Computed values

Task: estimate the ωB97M-V/SMD//B3LYP-D4 result for the solution-phase oxidation by HO2⁻ of the Si–Si linkage in SiH(SiH3)2–SiH3 (a cluster mimicking silicon, with water as solvent) (no further explicit waters, etchant at 1 mol/L, multistep oxidation) (remark: this method missed its lab check; no saddle was found, so a constrained structure stands in for it; in ωB97M-V/SMD it lies below a neighboring minimum, so is no barrier from that side; with so few waters the separated reactants lie too high, so the etchant seems too reactive).
Answer: Gibbs free energy change at 25 °C from the separated reactants to transition state 1 (Si-O bond-forming step) 19.0 kJ/mol

Q: What does r2SCAN+rVV10 give for a K interstitial in galena (PbS)?
A: The Bader charge on K for defect charge state q = +1 is 0.69 e.

Task: estimate the HSE06 result for Ti substituting for Ga in zinc-blende GaP [F-43m, #216] (charge 0, spin 1/2, about D2 symmetry, nucleus: Ti with 4 P at 2.42 to 2.43 Å, part of the defect and with the most spin) (remark: transition-metal guests' couplings missed their lab check; much of the isotropic part may be the PAW potential's error; the orbital term is left out, and may be large).
Answer: principal titanium-47 hyperfine parameter closest to zero 5.49 MHz, ⁴⁷Ti principal hyperfine coupling constant (intermediate in magnitude) 18.1 MHz, largest-magnitude principal value of the ⁴⁷Ti hyperfine tensor 52.0 MHz and a_iso^core(⁴⁷Ti) 52.4 MHz

Task: estimate the r2SCAN+rVV10//rev-vdW-DF2 result for CHOH on Al-terminated NiAl(100) (remark: the same calculation in rev-vdW-DF2 missed its lab check).
Answer: E_f [CH4(g)/H2O(g)/H2(g) reference] 0.90 eV

Q: What does r2SCAN give for the C-Ge pair (C_i–Ge_C) in cubic C [Fd-3m, #227] (charge +1, C1 but nearly Cs symmetry, local vibrational mode: the highest of 3 found about its light atoms, mainly a stretch of C-C)?
A: The harmonic isotope shift ν(¹³C) − ν(¹²C) for substitution of the defect C atom is -37.0 cm-1 and the harmonic frequency shift on substituting ¹³C for ¹²C at a neighbouring site 1.30 Å from the defect C atom is -30.1 cm-1.

Task: estimate the ωB97M-V/SMD//B3LYP-D4 result for HF2⁻ attack on a VO(OH)2-OVO(OH)2 cluster representing V2O5 with V–O bond rupture in aqueous medium (3 further explicit waters, etchant at 1 mol/L, a path on which the metal first binds the new group) (remark: this method missed its lab check; the metal has fewer neighbors than in many solids, so may react far more easily than its film; the metal may hold too few waters; ωB97M-V's barriers on metals are below measured ones; forms with a further bridge, which can be much lower, were left out).
Answer: ZPE correction to the activation free energy at 25 °C 17.8 kJ/mol and ΔH‡_thermal (25 °C, excl. ZPE) -4.3 kJ/mol

Task: estimate the PBE0-D3(BJ)/SMD//B3LYP-D4 result for the aqueous cleavage of the Si-N bond of SiF3-NHBH2 (a cluster model of SiBN) by water (3 further explicit waters, in pure water, associative path) (remark: this method missed its lab check; in ωB97M-V/SMD it lies below a neighboring minimum, so is no barrier from that side).
Answer: ΔG(TS3, Si–N cleavage) vs. separated reactants at 25 °C 16.3 kJ/mol

Q: What does r2SCAN+rVV10//rev-vdW-DF2 give for the reaction Rh(acac)(CO)2* → Rh(acac)(CO)* + CO* on Rh(211) precovered with 5.6 Al per nm² (1.78 nm² cell, acac: acetylacetonate) (remark: the same calculation in rev-vdW-DF2 missed its lab check on clean surfaces' barriers; the slab's lower magnetic state isn't used; the clean surface's value is doubtful; it binds differently on the clean surface)?
A: The TS energy shift, covered minus clean surface, gas-referenced is -1.33 eV.